With vdW-DF, we obtain for SSeTeZn3 (#44) (uniaxial [010] strain of -3%) (remark: doubtful) a reciprocal of the direction-averaged inverse hole effective mass of 0.272 m₀.
Calculations on Y7In2Se3 (C2/m) (+1.5% biaxial strain in the (001) plane) with PET-OMAD-S (machine-learned potential) yield an E(ε) − E(0) of 2.915 meV per atom and an average in-plane stress (σxx + σyy)/2 (tensile > 0) of 1.155 GPa.